Computed values

formula & system & method & remark & BE(Ru 3d5/2) relative to the Fermi edge with single-line experimental calibration [eV] & Ru 3d5/2 core-level shift with respect to the substrate line [eV] \\
\hline
Ru(0001)-p(2×2)-O (θ = 1/4, hcp sites) & surface Ru atom (bonded to H and 9 Ru; 1.2 Å below the adsorbate-free surface's top heavy atom; one of 2 alike) beside reacted AsH3 (split into As (on Ru) and 3 × H (on Ru)), surface coverage 0.99 nm⁻² & RPBE ΔSCF on r2SCAN+rVV10 geometries & its lab check passed, but had no case like this; other products may be lower & 279.54 & -0.45 \\